[r²SCAN ΔSCF] reduced-density amorphous InGaZnO4 (ρ = 5.24 g cm⁻³), O atom (of a hydroxyl; neighbours Ga at 1.89 Å (which has 4 O), Zn at 1.97 Å (4 O); H at 0.966 Å; 0.97 Å from the defect) at an O vacancy holding two H (charge +2; as one H on metal and a hydroxyl; the missing O was bonded to 2 Ga and 1 Zn; nearest metals Ga at 1.7 Å, Ga at 1.9 Å, In at 4.0 Å, Ga at 4.0 Å and Zn at 4.2 Å) (remark: a learned potential made the glass; without the cell's charged background, about 0.2 eV higher per unit of positive charge): O 1s XPS binding energy shift vs. the mean over O atoms in the defect-free film = 2.33 eV